When rhombohedral La6Ru2IrAu intermetallic (R3) is calculated with r2SCAN, the ρλ along the worst axis is 41.9 ×10⁻¹⁶ Ω m².
When Sr3Au2In9 (Immm) is calculated with r2SCAN, the ρλ along the worst axis is 27.5 ×10⁻¹⁶ Ω m².
When Hf6NbRh5 (Immm) is calculated with r2SCAN, the imaginary part of the interband dielectric function at 0.5 eV is 83, the imaginary part of the interband dielectric function at 0.75 eV is 54, the imaginary part of the interband dielectric function at 1 eV is 40, the imaginary part of the interband dielectric function at 1.25 eV is 34, the imaginary part of the interband dielectric function at 1.5 eV is 29 and the imaginary part of the interband dielectric function at 2 eV is 20.
We ran r2SCAN on tetragonal CrFe2Ni9 intermetallic (P4/mmm) and found that its shortest Fe–Ni distance is 2.46 Å, its NN Ni–Ni separation is 2.48 Å and its shortest Cr–Ni distance is 2.49 Å.
When orthorhombic SnScAuSeS2 (Cmcm) is calculated with r2SCAN, the ∂Eg/∂p is -115 meV/GPa, the calculated V(dE_g/dV) is 5.44 eV, the calculated rate of change of the minimum vertical gap with the natural logarithm of volume is 1.84 eV and the inverse volume compressibility is 47.3 GPa.
We ran r2SCAN on tetragonal strontium aluminum germanide (SrAlGe3) (I4mm) and found that its orbital-resolved DOS at EF for Sr 4d (eV⁻¹ per Sr atom) is 0.16, its orbital-resolved DOS at EF for Al 3p (eV⁻¹ per Al atom) is 0.13, its orbital-resolved DOS at EF for Ge 4s (eV⁻¹ per Ge atom) is 0.053 and its orbital-resolved DOS at EF for Ge 4p (eV⁻¹ per Ge atom) is 0.28.
We ran r2SCAN+U on Na3Sr2WO6 (C2/m) and found that its formation enthalpy is -2.38 eV atom⁻¹.
We ran r2SCAN+SOC on monoclinic calcium silver scandium telluride (CaAgScTe3) (P2_1/m) and found that its valence-band spin splitting is 0.00 meV, its valence-band spin-splitting coefficient α is 0.00 eV Å, its CB spin splitting is 0.00 meV and its spin-splitting strength α in the conduction band is 0.00 eV Å.
We ran r2SCAN on tetragonal TiIr2Pt intermetallic (P4/mmm) and found that its CIELAB lightness L* is 84, its redness (a*) is 1, its colour coordinate b* is -2 and its CIE 1976 a,b chroma is 2.
When orthorhombic MgRb2BrCl3 (Immm) is calculated with r2SCAN+rVV10 shifted to the HSE06 gap, the na(589 nm) is 1.65, the nb(589 nm) is 1.67 and the refractive index n in the crystallographic c direction at λ = 589 nm is 1.66.
We ran r2SCAN+rVV10 shifted to the HSE06 gap on tetragonal SnNa2TeS4 (I-4) and found that its calculated energy difference ΔE (absorption onset minus band gap) is 0.06 eV, its direct absorption onset at α = 10 μm⁻¹ is 2.77 eV, its α_dir(589 nm) is 0.00 per μm and its ideal solar cell efficiency for a 0.5 μm thick absorber with direct absorption only is 9.2 %.
We ran r2SCAN shifted to the HSE06 gap on usovite (Al2MgCaBa2F14) and found that its direct absorption onset at α = 1 μm⁻¹ is 9.96 eV, its calculated energy difference ΔE (absorption onset minus band gap) is 0.20 eV, its direct absorption onset at α = 10 μm⁻¹ is 10.81 eV, its α_dir(589 nm) is 0.00 per μm and its ideal solar cell efficiency for a 0.5 μm thick absorber with direct absorption only is 0.0 %.
When tetragonal Mg8Zr intermetallic (I4/mmm) is calculated with r2SCAN, the CIELAB lightness L* is 89, the redness (a*) is 0.00, the colour coordinate b* is -2 and the CIE 1976 a,b chroma is 2.
When monoclinic gadolinium vanadium oxide (GdVO3) (Pc) is calculated with r2SCAN+U, the CBM effective mass is 1.40 m0.
We ran HSE06 on Y3AmS6 (P21/m) and found that its calculated bandgap energy is 1.23 eV.
We ran r2SCAN on tetragonal Pd2Cu5Au intermetallic (I4/mmm) and found that its mean net atomic charge of Pd from Bader analysis is -0.30 e, its mean net atomic charge of Cu from Bader analysis is 0.20 e and its mean net atomic charge of Au from Bader analysis is -0.42 e.